Calculated properties

crystal	symmetry	system	functional	remark	result
cubic O3SrTi	-	substitutional Ba impurity at the Sr site	DD-RSH-CAM	a further charge may be stable	only stable charge state 0.00 e
bare TiN(100)	-	N atom (in C4H10N; bonded to 2 C, and to Ti of the surface) of the adsorbed product of the step Ta(NtBu)(NEt2)3 → Ta(NtBu)(NEt2)2* + NEt2*, coverage 0.86 per nm²	r2SCAN ΔSCF on r2SCAN+rVV10 geometries	its lab check passed, but had no case like this; the product may have lower forms; the hole is probably overscreened in this small cell	E_B(N 1s) (E_F = 0, calibrated to one experimental line) 397.87 eV; E_B(N 1s) − E_B(substrate N 1s) 0.65 eV; final-state (screening) contribution to the N 1s binding energy shift from the substrate line 0.96 eV
baddeleyite-type HfO2	-	substitutional Ni impurity at the Hf site, defect conc. 1E20/cm3, q = -2, 2 unpaired e⁻, directional avg., excl. free-carrier scattering	PBEsol (partly with r2SCAN force constants) + T-matrix and Boltzmann transport	the same calculation in r2SCAN missed its lab check on dopants that give free carriers; the defect's scattering is probably a little low; leaves out scattering by the defect's spin or reorientation; the host's anharmonic force constants fit less well than usual	LTC at 300 K with the defect modelled solely by changes in interatomic force constants 9.80 W/m·K
amorphous Ga-Zn oxide (Ga:Zn = 1:1)	-	Zn atom (neighbours O at 1.92, 1.95 and 1.97 Å; H at 1.63 Å; nearest metal Ga at 3.09 Å; 1.63 Å from the defect) at an O vacancy holding one H (charge -1; as H on metal; the missing O was bonded to 1 Ga and 3 Zn; nearest metals Zn at 1.7 Å, Zn at 1.9 Å, Ga at 2.2 Å, Zn at 2.6 Å and Ga at 3.2 Å)	HSE06 ΔSCF on r2SCAN geometries	not checked against measurements; a learned potential made the glass; metals trap two of the electrons; without the cell's charged background, about 0.2 eV higher per unit of positive charge	zinc 2p core-level binding energy minus its mean value in the film without defects -0.26 eV
amorphous In-Ga-Zn oxide (In:Ga:Zn = 1:3:6)	-	Zn atom (bonded to 3 O and 1 H; to 4 O without the defect; 1.74 Å from the defect) at an O vacancy holding two H (charge 0; as two H on metals; the missing O was bonded to 4 Zn; nearest metals Zn at 1.8 Å, Zn at 2.1 Å, Zn at 2.4 Å, Zn at 2.8 Å and Ga at 3.4 Å)	HSE06 on r2SCAN geometries	such values missed their lab check; a learned potential made the glass	⁶⁷Zn quadrupole coupling constant (C_Q) 25.3 MHz
the reaction Ru(C2H5)Cp(CO)2* → Ru(C2H5)Cp(CO)* + CO* on Ru(10-15) precovered with 8.9 NH per nm²	-	1.69 nm² cell	RPBE//rev-vdW-DF2	the reactant is unbound in this method, so this means little	activation energy (E_a) relative to the adsorbed reactant state 0.27 eV
gas-phase abstraction W((CH3)3CN)2(N(CH3)2)2 + CH3 → W((CH3)3CN)2(CH3NCH2)(N(CH3)2) + CH4	-	-	ωB97X-D3(BJ)	-	activation entropy at 298 K and 1 bar relative to the separated reactants on the doublet surface -144.0 J/(mol K); ZPE contribution to ΔH‡ relative to the separated reactants on the doublet surface -1.6 kJ mol⁻¹
dissociation of adsorbed Si3H8 into adsorbed SiH3SiH2SiH2 and H on the Cl-covered, Si-terminated NbSi2(10-12) surface (9.1 Cl nm⁻²)	-	in-plane cell area 1.53 nm²	harmonic transition-state theory on RPBE//rev-vdW-DF2	the layer has a lower arrangement that the search missed; the surface itself rearranges; the layer rearranges into a higher form than its reference, and a lower one may exist; the search may have missed a lower arrangement of the layer; may include a further rebuilding of the surface; the barrier may be far too high, as the top wasn't joined to the reactant; getting through the layer probably has a higher barrier; no saddle, as the path falls straight to the products; further bonds break past the saddle	log10 of the reactive uptake coefficient at 300 °C, excluding site blocking by the layer -23.4
amorphous InGaZnO_x (In/Ga/Zn molar ratio 2/3/1)	-	In atom (bonded to 6 O; 3.92 Å from the defect) at an O vacancy with one H 2.9 Å away (charge -1; as H on metal; the missing O was bonded to 2 In and 2 Ga; the metals nearest to the vacant site are Zn at 0.9 Å, In at 2.2 Å, In at 2.4 Å, Ga at 2.6 Å and Zn at 3.4 Å)	LAK on r2SCAN geometries	such values missed their lab check, which had only other elements; a learned potential made the glass; metals trap two of the electrons, and in HSE06 such forms are almost never as stable as charge +1	C_Q(¹¹⁵In) -133 MHz
atomic Br adsorbed on Al-terminated D023-ZrAl3(110)	-	-	rev-vdW-DF2	this method missed its lab check on binding energies	adsorption free energy in the harmonic approximation at 200 °C and 10 Pa -2.64 eV; adsorption free energy in the harmonic approximation at 300 °C and 10 Pa -2.44 eV; adsorption free energy in the harmonic approximation at 400 °C and 10 Pa -2.23 eV
cubic Ni3Si	Pm-3m	Re solute, chemical-potential range limited by precipitation of the pure elements or by vacancies forming spontaneously, without other compounds as competing phases	r2SCAN	not checked against measurements	activation energy for interstitial diffusion at equilibrium under Ni-rich conditions, referenced to the most stable site 5.81 eV; activation energy for interstitial diffusion at equilibrium under Si-rich conditions, referenced to the most stable site 5.40 eV
pristine Ir(111)	-	band of the C-H stretch of CH2 bonded to C and Ir (mixed with the antisymmetric C-H stretch of CH3 bonded to C; the higher in wavenumber of 2 such; one mode per cell) at the reacting site after the step ZnEt* → Zn* + Et* (earlier: ZnEt2 dissociates at its bond to Et), in-plane cell area of 1.0 nm²	r2SCAN+rVV10	not checked against measurements; noisy force constants; the product may have lower forms	IR intensity per cell with the field normal to the surface 0.2 km/mol
cubic Cu2O	Pn-3m	complex formed by a substitutional Zn impurity at the Cu site and a substitutional Zn impurity at the Cu site, lowest-energy structure taken separately for each charge	HSE06	not checked against measurements	minimum principal component of the elastic dipole tensor for q = 0 (positive = expansive) 3.2 eV; median of the three elastic dipole tensor eigenvalues for the defect with charge 0 (positive when the crystal tends to expand) 3.5 eV; largest principal value of the elastic dipole tensor in charge state 0 (positive for lattice expansion) 6.1 eV
an O vacancy near the interface of amorphous SiO2 on β-Ga2O3(010)	-	0.4 Å into the amorphous SiO2 from interface 1, at a site bonded to 2 Ga + 1 Si, Fermi level at the VBM of β-Ga2O3, against O2 molecules	HISS	one site in one model; not converged with the cell's size; not checked against measurements	defect formation energy E_f for q = +2 -2.69 eV; defect formation energy E_f for q = +1 1.79 eV
Sb-doped diamond (Fd-3m) with [Sb] = 2.8×10²¹ cm⁻³ (1.56 at.% on C sites)	-	periodic dopants in charge state q = 0, undoped lattice parameters from r2SCAN, w/o SOC	HSE06 on r2SCAN geometries	not checked against measurements	number of free electrons donated by each dopant atom 1; calculated E_g (undoped host) 5.295 eV
vapor-phase oxidative addition (OA) step Co(CO)2(NO) + HBr → CoHBr(CO)2(NO)	-	-	ωB97X-D3(BJ)	spin-contaminated; the path may end in a higher isomer of the product	Br···H distance for the cleaved bond in the product 3.84 Å; MBO of the broken Br–H bond in the product 0.03; interatomic distance R(Co-Br) of the newly created bond in the product 2.38 Å; MBO(Co–Br) for the new bond in the product 0.83; interatomic distance R(Co-H) of the newly created bond in the product 1.46 Å; MBO(Co–H) for the new bond in the product 0.80
In2O3 in the amorphous phase	-	O atom (neighbours In at 2.17 Å (which has 6 O), In at 2.18 Å (6 O), In at 2.29 Å (6 O), In at 2.37 Å (6 O)), quenched structure 5, no defects, broadening of 1 eV, energy axis shifted so the ZnO peak matches experiment	r2SCAN with half a core hole	such values missed their lab check; a learned potential made the glass	oxygen K-edge photoabsorption onset (defined by σ reaching 0.25 Mb) 530.79 eV; normalized first moment of the O K-edge XAS spectrum over 528–548 eV 538.08 eV; photon energy of the 1st of 2 absorption maxima at the oxygen K edge 532.9 eV; energy of the 2nd of 2 maxima in the oxygen K-edge X-ray absorption spectrum 537.4 eV
2H-MoSe2	P63/mmc	Ag on Mo's site	DD-RSH-CAM	not converged with the cell's size; less sure for a partly filled d or f shell	(+1/0) donor level above the valence band 0.17 eV; (+1/0) donor level below the conduction band 1.21 eV
wurtzite InN	P63mc	C on In's site, charge +1, C relaxed off the site, no free-carrier scattering, 1e20 defects/cm³	PBEsol (partly with r2SCAN force constants) + T-matrix and Boltzmann transport	the same calculation in r2SCAN missed its lab check on dopants that give free carriers; from a small supercell, whose images affect the defect strongly; the host's gap nearly or wholly closes in this functional	average inverse relaxation time for phonon-defect scattering at 0.5 THz (mass term only) 0.017 ns⁻¹; average inverse relaxation time for phonon-defect scattering at 1 THz (mass term only) 0.24 ns⁻¹; average inverse relaxation time for phonon-defect scattering at 1.5 THz (mass term only) 1.1 ns⁻¹; average inverse relaxation time for phonon-defect scattering at 2 THz (mass term only) 3.1 ns⁻¹; average inverse relaxation time for phonon-defect scattering at 3 THz (mass term only) 23 ns⁻¹; average inverse relaxation time for phonon-defect scattering at 4 THz (mass term only) 54 ns⁻¹
adsorbed tungsten cluster of 6 atoms on clean IrO2(110)	-	most favorable adsorption geometry found, cluster unreacted with the surface	PBEsol	the same calculation in r2SCAN+rVV10 missed its lab check; may include a change of the surface itself; a larger cell may hold a lower, longer shape; rests on an intact structure that is metastable against reacting with the surface; the thin slab distorts	energy per atom above the bulk-metal reference 1.32 eV; average binding energy per atom of the supported cluster, free-atom reference (positive = bound) 7.82 eV; splitting energy into 4-atom + 2-atom adsorbed clusters -0.02 eV; splitting energy into 3-atom + 3-atom adsorbed clusters 0.75 eV
melt-quenched amorphous InGaZnO4 (quench rate 270 K/ps)	-	O atom (neighbours Ga at 1.82 Å (which has 4 O), Ga at 1.86 Å (4 O), Zn at 1.98 Å (5 O); 3.28 Å from the defect) at an O vacancy (charge 0; the missing O was bonded to 2 In and 2 Zn; nearest metals In at 1.4 Å, Zn at 2.0 Å, Zn at 2.0 Å, Zn at 3.3 Å and Ga at 3.3 Å), spectrum broadened by 1 eV, photon energies calibrated using the experimental ZnO peak	r2SCAN with a full core hole	such values missed their lab check; a learned potential made the glass; the structure isn't a minimum in HSE06; includes a lasting rearrangement of the glass	oxygen K-edge photoabsorption onset (defined by σ reaching 0.25 Mb) 532.74 eV; normalized first moment of the O K-edge XAS spectrum over 528–548 eV 538.86 eV; position of the only O K-edge absorption peak 535.1 eV
tetragonal MoSi2	I4/mmm	substitutional Ca impurity at the Mo site, chemical-potential range limited by precipitation of the pure elements or by vacancies forming spontaneously, without other compounds as competing phases	r2SCAN	not checked against measurements; may not be converged with the cell's size	solution energy of Ca under Mo-rich conditions, relative to bulk Ca 4.85 eV; solution energy of Ca under Si-rich conditions, relative to bulk Ca 3.44 eV
4H-SiC	P63mc	Y on Si's site, on the quasi-cubic site of Si, net spin 1 μB at charge 0 and 0 μB at charge -1	r2SCAN	-	ΔQ (0/-1) 1.51 amu^½ Å; maximum displacement of any atom between the q = 0 and q = -1 geometries 0.14 Å
beta-N4Si3	-	complex formed by a substitutional B impurity at the Si site and a N vacancy defect, 3-fold Si-coordinated N site, mean distance 1.73 Å, total magnetic moment 1 μB for q = -1 and 0 μB for q = -2	HSE06	one charge is never the lowest (negative U); the pair isn't bound at some charges	ΔQ (-1/-2) 5.73 amu^½ Å; maximum displacement of any atom between the q = -1 and q = -2 geometries 0.82 Å
zinc-blende SZn	F-43m	H interstitial, charge -1, C2v symmetry, atom: the defect's H, with 2 Zn as neighbours	r2SCAN	-	Zn–H–Zn valence angle 114 deg
bulk GaF3	R-3c	etch reaction GaF3(s) + 3 Hacnac(g) → Ga(acnac)3(g) + 3 HF(g) (acnac = 4-iminopent-2-en-2-olate)	ωB97M-V//r2SCAN+rVV10	only r2SCAN+rVV10 has a lab check's verdict	overall reaction energy per atom removed 1.89 eV
corundum (Al2O3)	-	substitutional Si impurity at the Al site, spin magnetic moments of 1 and 0 μB in charge states 0 and -1, respectively, metastable in charge state 0	r2SCAN	it has rearranged away from the named sites; one charge is never the lowest (negative U); such values missed their lab check	full width at half maximum of the emission band at 0 K for hole capture at charge -1 0.86 eV
CHNH2* dissociation to NH2* + CH* on Ni2Al3(10-11)-Al	-	-	rev-vdW-DF2	not checked against measurements	reaction energy with each species adsorbed separately -2.05 eV
Pt_i in amorphous Ru50Ta50	-	geometry-optimized from the largest cavities, site average	r2SCAN	this method missed its lab check; a learned potential made the glass; single hops understate the barrier to diffusion	activation energy of the lowest-barrier elementary jump 1.43 eV
gaseous Pd(CO)4	-	name: tetracarbonylpalladium	binary-encounter-Bethe (BEB) theory on G0W0 levels//ωB97X-D3(BJ)	not checked against measurements	total electron impact ionisation cross-section at 70 eV 17.7 Å²; total electron impact ionisation cross-section at 100 eV 18.0 Å²; total electron impact ionisation cross-section at 200 eV 15.4 Å²; total electron impact ionisation cross-section at 500 eV 9.61 Å²; total electron impact ionisation cross-section at 1000 eV 5.98 Å²
(101) surface of α-cristobalite SiO2 with a single-silanol density of 4.9 nm⁻²	-	C atom (bonded to 2 H and 2 C; one of 3 alike) of intact adsorbed Y(EtCp)3, surface coverage 0.61 nm⁻²	HSE06 ΔSCF on r2SCAN+rVV10 geometries	its lab check passed, but had no case like this	C 1s core-level binding energy (CLBE, from the surface's pre-adsorption vacuum level, aligned to one measured peak) 290.06 eV
Zn_i in amorphous Zr2Al2O7	-	q = +2, E_F = E_g/2 above the VBM, average of the lowest-energy sites of all cells	r2SCAN+rVV10 on r2SCAN geometries	not checked against measurements; a learned potential made the glass	solution energy with bulk zinc as the reference state -0.29 eV; E_sol vs. isolated Zn atom -1.97 eV